formula; symmetry; case; theory; remark; result
Ge(100)-(2×1), with one OH and one H on each dimer, and every OH on the same side of the row; -; "band of the scissor of CH2 bonded to C and N (mixed with the antisymmetric deformation of CH3 bonded to C; antisymmetric deformation of CH3 bonded to N; 3 modes per cell) at the reacting site after the step O-H* + Hf(NEtMe)4 → O-Hf(NEtMe)3* + HNEtMe, 1.3 nm² cell"; r2SCAN+rVV10; the product may have lower forms; "harmonic band position averaged over modes with intensities as weights 1494 1/cm; harmonic freq. (deuterated, H → D) 1094 1/cm"
H-saturated Si(100)-2×1 (two H per dimer, one on each Si); -; band of the C-H stretch of CH bonded to two C and Hf (5 modes per cell) at the reacting site after the step Si-H* + HfCp(NMe2)3 → Si-Hf(C5H5)(NMe2)2* + HNMe2, cell area 1.2 nm²; r2SCAN+rVV10; the product may have lower forms; "harmonic band position averaged over modes with intensities as weights 3213 1/cm; anharmonicity-corrected wavenumber (Morse model) 3088 1/cm; harmonic freq. (deuterated, H → D) 2380 1/cm"
alpha-quartz silicon(IV) oxide; -; interstitial hydrogen atom paired with hafnium on the silicon site, charge -1, C1 symmetry, local vibrational mode: the 3rd highest of 4, in a phonon gap; RPBE at r2SCAN's lattice; its lab check passed, but had no case like this; harmonic vibrational frequency (72-site supercell, single k-point) 969 1/cm
AlN(0001), with NH2 on three in four of the top Al atoms and NH3 on the rest; -; "band of the Al-N stretch of NH3 bonded to Al (mixed with the motion of the slab's own bonds; wag of NH2 bonded to Al; 4 modes per cell), 1.0 nm² cell"; DFT (PBEsol); the slab has an unscreened polarization field; harmonic band position averaged over modes with intensities as weights 578 1/cm
β-Si3N4(0001) with 6.0 NH2 and 6.0 NH per nm²; -; "band of the Mo-N stretch of N bonded to Mo and Si (mixed with the twist of NH2 bonded to two Si; one mode per cell) at the reacting site after the step N-H* + MoCl5 → N-MoCl4* + HCl, 1.5 nm² cell"; DFT (PBEsol); "such values missed their lab check in r2SCAN+rVV10; the product may have lower forms"; ω_harm 1056 1/cm
hydroxylated m-HfO2(001) with 7.6 bridging OH/nm²; -; loss peak (mostly the bend of OH bonded to two Hf) in the infrared difference spectrum (after less before, reacting groups only, field normal to the surface, 20 cm-1 line width) of the step O-H* + HfCl4 → O-HfCl3* + HCl, cell area 1.1 nm²; r2SCAN+rVV10; "such values missed their lab check in r2SCAN+rVV10; the product may have lower forms"; ω_harm 1107 1/cm
hydroxylated m-ZrO2(-111) with 2.3 terminal OH, 2.3 bridging OH and 2.3 adsorbed H2O per nm²; -; band of the torsion of OH bonded to Zr (3 modes per cell), cell area 1.3 nm²; DFT (PBEsol); such values missed their lab check in r2SCAN+rVV10; harmonic band position averaged over modes with intensities as weights 593 1/cm
4H-carborundum; -; germanium on the silicon site paired with a carbon-on-silicon antisite, 4H polytype, charge 0, Cs symmetry, local vibrational mode: the 2nd highest of 4, mainly a stretch of C-C, in a phonon gap; HSE06 at r2SCAN's lattice; its lab check passed, but had no case like this; harmonic vibrational wavenumber 717 1/cm
gaseous GeF2⁻; -; doublet, anion of: difluorogermylene; ωB97X-D3(BJ); -; "mode 1 harmonic frequency (3 modes sorted low to high) 226 1/cm; mode 2 harmonic frequency (3 modes sorted low to high) 518 1/cm; mode 3 harmonic frequency (3 modes sorted low to high) 547 1/cm"
gaseous SiH(OH)⁻; -; doublet, anion of: hydrido(hydroxo)silicon; ωB97X-D3(BJ); -; "mode 1 harmonic frequency (6 modes sorted low to high) 342 1/cm; mode 2 harmonic frequency (6 modes sorted low to high) 678 1/cm; mode 3 harmonic frequency (6 modes sorted low to high) 754 1/cm; mode 4 harmonic frequency (6 modes sorted low to high) 963 1/cm; mode 5 harmonic frequency (6 modes sorted low to high) 1898 1/cm; mode 6 harmonic frequency (6 modes sorted low to high) 3911 1/cm"
ordered Hf0.5Zr0.5O2; Pc; interstitial hydrogen atom paired with tantalum on the hafnium site, polar orthorhombic phase, Hf and Zr in alternate (001) planes, charge 0, C1 symmetry, local vibrational mode: the 2nd highest of 3; HSE06 at r2SCAN's lattice; -; harmonic vibrational wavenumber 1279 1/cm
zinc-blende gallium monoarsenide; F-43m; interstitial hydrogen atom paired with silicon on the gallium site, charge 0, C3v symmetry, local vibrational mode: the 2nd highest of 3, a bend or wag of H across its bond to Si, 2-fold degenerate; HSE06 at r2SCAN's lattice; -; harmonic vibrational frequency (64-site supercell, single k-point) 894 1/cm